crystal  space group  case  method  remark  result
Br₆Cs₂Ta  Fm-3m  neutral Ta self-interstitial, 36-atom cell, from the pure elements  MACE-MPA-0 (machine-learned potential)  -  formation energy 3.33 eV
Al₂AsBP₂ (100)  I-4m2  3.6 Å film  r2SCAN+D4+SOC  -  ionization energy 5.30 eV
Ca₃InNa₃P₄  P6₃mc  Tl-for-In substitution, 1 in 4  HSE06  -  calculated widest gap near the Fermi level 1.512 eV; calculated gap between filled and empty levels 1.512 eV
Sb₂Se₂Te  R3m  Zr-for-Sb substitution (next to 6 Se), 1 in 14  TM  doubtful: it includes the strain energy of another functional's geometry  substitution energy -2.42 eV
GaIn₇S₄Se₄  P3m1  Sb-for-S substitution (site 2 of 4), 1 in 12  r2SCAN+rVV10  -  calculated widest gap near the Fermi level 0.394 eV; calculated gap between filled and empty levels 0.000 eV
NTiZr₂ (100)  Immm  8.2 Å film  r2SCAN+SOC  doubtful: it includes the strain energy of another functional's geometry  surface energy 2.38 J/m2
HfGeO4  P21212  (010) surface, 10.0 Å film  HSE06  -  surface energy 1.22 J/m2
GaO₂Pd (11-20)  R-3m  8.8 Å film  vdW-DF3-opt2  doubtful: it includes the strain energy of another functional's geometry  surface energy 1.45 J/m2
Mo₃Nb₂W₄ (10-10)  P-3m1  7.8 Å film  r2SCAN  -  work function 4.04 eV
Au₈Pd₃  C2/m  Cd-for-Au substitution (site 3 of 4), 1 in 24  r2SCAN  -  lattice constant a 9.058 Å; lattice constant b 4.100 Å; lattice constant c 10.28 Å; mean distance from the doped site to its 12 nearest neighbours 2.874 Å; change in volume per atom 0.269 %
AlGaInN₂P  C2  -  SevenNet-l3i5 (machine-learned potential)  -  bulk modulus 104 GPa
P₃W₂ (100)  C2/m  10.4 Å film  PBEsol  -  surface energy 1.23 J/m2
Al₃NbNi₂  P4/mmm  -  TM  doubtful: it includes the strain energy of another functional's geometry  formation energy -0.55 eV/atom
CaCuS₃Sc  Cmcm  Pb-for-Sc substitution, 1 in 6  r2SCAN  -  lattice constant a 3.775 Å; lattice constant b 12.56 Å; lattice constant c 9.979 Å; mean distance from the doped site to its 6 nearest neighbours 2.867 Å; change in volume per atom 3.894 %
CHf₃N₃Zr₃  Cm  neutral vacancy on the N sublattice (site 1 of 3), 30-atom cell, from the pure elements  HSE06  doubtful: it includes the strain energy of another functional's geometry  formation energy 3.60 eV
Nb₃Si₂  P4/mbm  -  HSE06  -  density of states within about 0.4 eV of the Fermi level 0.448 states/eV per atom
Ge₂Mg₂Pb₄S₇Se  Fmm2  -  PBEsol  doubtful: the cell and its end members may not have kept one structure  energy of mixing from Pb2MgGeS4 and Pb2MgGeSe4 in the Pmm2 structure 2.440 meV/atom
AuMg₄PtRh₂  R-3m  neutral vacancy on the Rh sublattice, 32-atom cell  HSE06  -  density of states within about 0.4 eV of the Fermi level 0.235 states/eV per atom
Au₂Ir₂Mg₈Rh₃Ru  Pm  -  r2SCAN  -  volume 15.2 Å³/atom
SnGe3  C2/m  neutral Sn vacancy (next to 4 Ge), 32-atom cell, Sn-rich  r2SCAN  -  formation energy 2.77 eV
Bi₂GaHfZr₅  Amm2  -  r2SCAN  -  mean distance from Zr to its 11 nearest neighbours 3.193 Å
Mg₃Pb₄S₇  R-3m  neutral vacancy on the S sublattice (site 4 of 4), 42-atom cell, from the pure elements  r2SCAN  -  formation energy 3.74 eV
InNb₅ (101)  P4/mmm  9.6 Å film  r2SCAN  -  surface energy 2.21 J/m2
NTi₂Zn MAX phase  -  -  r2SCAN  -  density of states within about 0.4 eV of the Fermi level 0.490 states/eV per atom